{"formula": "Nb3AsP2", "sg": "Cm", "xc": "GGA-PBE", "D(E) averaged from about 0.4 eV below to about 0.4 eV above EF [states/eV per atom]": 0.268}